DFT results

Crystal; Functional; Remark; Result
monolayer BiOCl stacked on monolayer Bi2Te3; r²SCAN+rVV10 with HSE06 band edges; this method failed a lab check: barrier for holes; valence band offset ΔEv (positive if lower in BiOCl) 2.55 eV
monolayer WSi2N4 stacked on monolayer MgAl2S4; r²SCAN+rVV10 with HSE06 band edges; this method failed a lab check: barrier for holes; valence band offset ΔEv (positive if lower in WSi2N4) -0.223 eV